r2SCAN+rVV10 with HSE06 band edges gives the orthorhombic Rh2O3(001)/B1 KI(110) heterojunction a barrier height for holes going from the film to the substrate of 1.12 eV and a barrier height for electrons going from the substrate to the film of -1.03 eV.

r2SCAN+rVV10 gives α-Ti3SiC2(0001) on top of cubic GeTe(111) (remark: this method failed a lab check: work of separation) a work of separation W_sep of 3.03 J/m².

DFT-r2SCAN predicts that CaGe on 4H-SiC(000-1) has a specific interfacial energy of 1.82 J/m².

r2SCAN+rVV10 gives Au(111) on TiO2-ended SrTiO3(001) (cubic perovskite structure) (remark: this method failed a lab check: a work of adhesion's change between two substrates) a work of separation W_sep of 0.88 J/m², a W_adh (upper limit 2 × metal surface energy) of 0.88 J/m² and a contact angle (CA) of 107 °.

r2SCAN+rVV10 gives tetragonal Bi2O2Te(101) on top of trigonal La2O3(01-11) a work of separation W_sep of 0.92 J/m², a smallest cross-interface atomic separation of 2.14 Å and an interface dipole (ID) of 0.59 eV.

r2SCAN+rVV10 with HSE06 band edges gives the t-HfO2(001)/hexagonal ZnO(10-10) heterojunction a barrier height for holes going from the film to the substrate of -1.11 eV and a barrier height for electrons going from the substrate to the film of 2.67 eV. Experimentally, the interface of ZnO with HfO2 has a conduction band offset of 2.29 eV (HfO2's edge is the higher).

DFT-r2SCAN predicts that Nb4N5 on Ge(001) has a specific interfacial energy of 1.79 J/m².

r2SCAN+rVV10 gives rhombohedral YOF(0001) on top of fcc Ni(111) (remark: this method missed its lab check) an optical dielectric constant of the film along the surface normal of 3.11.

r2SCAN+rVV10 with HSE06 band edges predicts that the hexagonal MoSe2(0001)/monoclinic SrNb2O6(101) heterojunction has a barrier height for holes going from the film to the substrate of 2.81 eV and a barrier height for electrons going from the substrate to the film of -0.30 eV.

r2SCAN+rVV10 with HSE06 band edges gives the Bi(0001)/ML antimonene junction (remark: this method failed a lab check: a barrier's change between two contacts, against spectra) an electron Schottky barrier of 0.537 eV and a hole Schottky barrier of 0.933 eV.

DFT-HSE06 gives NiSi2(110)/Si(110) interface with Sc substituted for Ni (sheet concentration of 1.59×10¹⁴ atoms/cm²) (remark: another sort of site lies lower; a lone dopant may differ; an idealized interface; the same calculation in r2SCAN failed its lab check) an n-type SBH of 0.27 eV and a p-type Schottky barrier height of 0.88 eV.

DFT-HSE06 gives yttrium substitution for titanium at the TiSi(001)/Si(111) interface (sheet concentration of 1.95×10¹⁴ atoms/cm²) (remark: an idealized interface; the same calculation in r2SCAN failed its lab check) an electron Schottky barrier height shift, doped minus undoped of 0.10 eV.

r2SCAN+rVV10 with dielectric-dependent hybrid r2SCAN band edges predicts that the cubic ZnSe(100)/tetragonal AlGaAs2(001) [zincblende (100)] heterojunction, coincidence cell 4 (remark: not checked against measurements) has a barrier height for holes going from the film to the substrate of -0.59 eV and a barrier height for electrons going from the substrate to the film of 0.31 eV.

r2SCAN+rVV10 with HSE06 band edges gives the cubic AlAs(110)/tetragonal AlInAs2(112) [zincblende (110)] heterojunction (remark: not checked against measurements) a barrier height for holes going from the film to the substrate of -0.51 eV and a barrier height for electrons going from the substrate to the film of 0.07 eV.

r2SCAN+rVV10 with HSE06 band edges predicts that Pm-3m YAg(110) on P21/c As2Se3(010) (remark: this method failed a lab check: a barrier's change between two metals on one substrate) has an electron Schottky barrier of 1.37 eV and a hole Schottky barrier of 0.59 eV.

r2SCAN+rVV10 predicts that the Tl(10-10)/ML h-BN junction has an unrelaxed work of separation W_sep of 0.268 J/m², a vertical distance between the monolayer and the surface of 3.379 Å, a WF of the contact of 3.646 eV and a shift of the vacuum level caused by the 2D overlayer of -0.346 eV.

r2SCAN with hybrid band edges gives an amorphous Ta0.6Ge0.4O2.3 gate dielectric on GaN (remark: a learned potential made the glass) a VBO (barrier for holes from the semiconductor into the insulator) of 1.569 eV.

r2SCAN with hybrid band edges gives an amorphous AlN gate dielectric on InAs (remark: a learned potential made the glass; this method failed its lab check) a CBO (insulator minus the semiconductor) of 2.413 eV and a VBO (barrier for holes from the semiconductor into the insulator) of 0.99 eV.

r2SCAN+rVV10 with HSE06 band edges gives the tetragonal InGaAs2(112) [zincblende (110)]/cubic CdSe(110) heterojunction, coincidence cell 2 (remark: not checked against measurements) a barrier height for holes going from the film to the substrate of 0.87 eV and a barrier height for electrons going from the substrate to the film of 0.04 eV.

r2SCAN+rVV10 with HSE06 band edges predicts that a vertical MoSSe/ZrS2 heterostructure of monolayers has a barrier height for electrons going from the bottom layer to the top layer of 1.327 eV.

r2SCAN+rVV10 gives F-43m ZnTe(110) on Fm-3m LiCl(100) a work of separation W_sep of 0.18 J/m², a smallest cross-interface atomic separation of 3.29 Å and an interface dipole (ID) of -0.06 eV.

r2SCAN with hybrid band edges gives an amorphous Zr0.9Si0.1O1.22N0.52 gate dielectric on 4H-SiC (remark: a learned potential made the glass) a VBO (barrier for holes from the semiconductor into the insulator) of 1.113 eV.

HSE06+SOC predicts that Ge/ZnS0.5Te0.5 on Ge(110) (remark: this method failed a lab check: barrier for electrons) has a barrier height for electrons going from the first layer to the second layer of 0.433 eV.

r2SCAN+rVV10 with HSE06 band edges predicts that P4/mmm MnIr(110) on C2/c GdNbO4(010) (remark: this method failed a lab check: a barrier's change between two metals on one substrate; 4f levels left out) has an electron Schottky barrier of 0.84 eV and a hole Schottky barrier of 4.34 eV.